First-principles data

With r2SCAN molecular dynamics, we obtain for one impact of a neutral 25 eV Kr atom on dimerized Si(100) (2×1) with a single Cl chemisorbed on every dimer atom (θ = 0°, impact point 0.1 Å from the uppermost Si atom, impact parameter 0.75 Å to an Cl at +1.9 Å and 0.10 Å to an Si at 0 Å relative to the top, Ts = 0 K) (remark: not checked against measurements; one trajectory, not a mean) a N_broken, slab bonds still broken between remaining atoms after relaxing of 2 and a new-bond count of the slab between retained atoms, after relaxing of 2.
Calculations on one impact of a neutral 50 eV Ar atom on reconstructed F-terminated a-SiO2 surface (normal incidence at 0 K, aimed 0.1 Å off the highest Si, the path missing an F 0.8 Å above the top by 0.89 Å and an Si 0.4 Å below the top by 0.10 Å) with r2SCAN molecular dynamics (remark: not checked against measurements; one trajectory, not a mean; a learned potential made the glass) yield a N_broken, slab bonds still broken between remaining atoms after relaxing of 1 and a new-bond count of the slab between retained atoms, after relaxing of 2.